At the strained cells' stresses (r2SCAN+rVV10) level, orthorhombic ZnAs (temperature: 900, bands: hse06, carriers: holes, doping: 19) shows a longitudinal modulus, as AMSET was given it of 136 GPa.
At the perturbation theory (r2SCAN) level, SbSe [Cmce] (temperature: 600, bands: hse06, carriers: electrons, doping: 19) shows an electronic permittivity, as AMSET was given it of 18.4.
At the Boltzmann equation in PET-MAD, on a structure that the potential relaxed and DFT didn't level, Y3Sb5O12 [I-43m] (temperature: 300) shows a mean lattice thermal conductivity at 300 K by the Boltzmann equation in a learned potential of 1.98 W/(m K), a lattice thermal conductivity in its best direction at 300 K by the Boltzmann equation in a learned potential of 1.98 W/(m K), a lattice thermal conductivity in its worst direction at 300 K by the Boltzmann equation in a learned potential of 1.98 W/(m K), a ratio of the best direction's lattice thermal conductivity to the worst's at 300 K by the Boltzmann equation in a learned potential of 1.00, a mean lattice thermal conductivity with one isotope of each element at 300 K by the Boltzmann equation in a learned potential of 1.98 W/(m K) and a mean width of the phonons, as a share of their frequency, at 300 K by the Boltzmann equation in a learned potential of 4.35 %.
At the r2SCAN's bands fitted to HSE06's (with spin-orbit coupling) level, K4ZnBi2 [R-3m] (temperature: 600, bands: hse06, carriers: holes, doping: 19) shows a band gap of the bands used, in HSE06 with spin-orbit coupling of 0.64 eV.
At the DFT (r2SCAN) level, BaSn2 [P-3m1] shows a density of 5.77 g/cm³, an energy above competing phases of -51 meV/atom, a cohesive energy of 3.55 eV/atom and a states at Fermi level of 0.04 per eV per atom.
According to DFT (r2SCAN), ScAsS [P4/nmm] has a bulk modulus of 80 GPa.
At the DFT (r2SCAN) level, SbAs3O6 [Pc] shows a volume of 17.6 Å³/atom.
According to HSEsol, Ba3SrSc2Ta2O12 [Pn-3m] has an energy of formation of -3.42 eV/atom.
At the r2SCAN+D4 level, Bi6PoTe2 [P-3m1] shows an energy of formation of -0.06 eV/atom.
At the DFT (r2SCAN) level, Ag6Cd3Sb4Se9S3 [R3] (temperature: 300) shows a lattice thermal conductivity along c at 300 K by the Boltzmann equation in r2SCAN of 0.34 W/(m K).
According to DFT (r2SCAN), AgCu2TaTe4 [P-42m] has a volume of 28.6 Å³/atom.
At the DFT (r2SCAN) level, HfIr3H [P4mm] shows a volume of 12.7 Å³/atom.